Calculated properties

According to DFT-HSE06, Li3SH in Pm-3m has a theoretical band gap of 5.33 eV. At the PBEsol+DMFT level, InRh2Ta2 in I4/mmm shows a theoretical band gap of 0.00 eV. According to HSE12s+SOC, Hf3C2F in P-3m1 (in the Hf3C2N lattice) has a theoretical band gap of 0.00 eV. At the WC level, Cu3Pd2Ba in P6/mmm shows a theoretical band gap of 0.00 eV.